Bi diffusion along the Σ5 (310)[001] symmetric tilt grain boundary in fcc Cu
functional: DFT-PBEsol
remark: the same calculation in r2SCAN missed its lab check
E_m(Bi_Cu–V_Cu) along [1-30]: 2.21 eV
diffusion barrier of the Bi interstitial or interstitialcy along [001]: 1.58 eV
diffusion barrier of the Bi interstitial or interstitialcy along [1-30]: 1.75 eV